Calculations on Mo impurity at the Sigma 3 (112) symmetric tilt boundary about [1-10] in bcc W (0.74 nm² per solute atom) with DFT-PBEsol (remark: only its sign in r2SCAN was checked against measurements) yield a Rice-Wang change in work of separation per solute atom, solute at its most stable site on either fracture surface (negative if embrittling) of -0.26 eV.

Calculations on interstitial C at the metastable form of the Σ5 (310)[001] symmetric tilt grain boundary in θ-CuAl2 (one solute atom per 0.91 nm²) with RPBE (remark: not checked against measurements; a lower structure may exist; on the faces it's nearly two separate defects; the fracture surfaces are metastable) yield a Rice-Wang change in work of separation per solute atom, solute at its most stable site on either fracture surface (negative if embrittling) of -0.18 eV.

With RPBE, we obtain for Li at the Cu Σ3 (111)[1-10] symmetric tilt GB (fcc) (0.66 nm² per solute atom) (remark: only its sign in r2SCAN was checked against measurements) a solute-induced change in the work of separation per solute atom in the Rice-Wang model, solute staying where cleavage leaves it (negative = embrittling) of -0.19 eV.

With RPBE, we obtain for Hf at the Ir Σ11 (113) symmetric tilt GB with [1-10] tilt axis (fcc) (0.86 nm² per solute atom) (remark: only its sign in r2SCAN was checked against measurements) a solute-induced change in the work of separation per solute atom in the Rice-Wang model, solute staying where cleavage leaves it (negative = embrittling) of 0.10 eV.